{"compound": "WMoS₂Te₂", "space_group": "P2/m, No. 10", "system": "freestanding sheet, 1 layer", "method": "optB88-vdW", "remark": "doubtful", "ionization energy [eV]": 4.49}
{"compound": "Mn₂Cl₂BrI", "space_group": "Cm, No. 8", "method": "DFT-r2SCAN", "largest spin moment on one atom [μB]": 4.579}
{"compound": "Y₂GeAs", "space_group": "Cmcm, No. 63", "method": "DFT-PBEsol", "volume [Å³/atom]": 23.1}
{"compound": "Sr₂PdAl(11-20) surface", "space_group": "R3m, No. 160", "system": "13.1 Å film", "method": "DFT-PBEsol", "work function [eV]": 2.95}
{"compound": "Zn3V2O8", "space_group": "Cmce", "system": "Ti substituting for Zn (site 2 of 2), 1 in 6", "method": "LDA+U", "net spin moment of the cell [μB]": 2, "largest spin moment on one atom [μB]": 0.870}
{"compound": "VWGe₄(110) surface", "space_group": "C2/m, No. 12", "system": "9.1 Å film", "method": "PET-MAD-S 1.6 (machine-learned potential)", "surface energy [J/m2]": 1.59}
{"compound": "Rb₂ZrCl₂I₄", "space_group": "C2/m, No. 12", "system": "Nb_Zr, 1 in 4", "method": "DFT-PBEsol", "net spin moment of the cell [μB]": 1, "largest spin moment on one atom [μB]": 0.641}
{"compound": "Nb₈Ru₃IrCo₁₂", "space_group": "R-3m, No. 166", "method": "DFT-PBEsol", "density of states within about 0.4 eV of the Fermi level [states/eV per atom]": 1.459}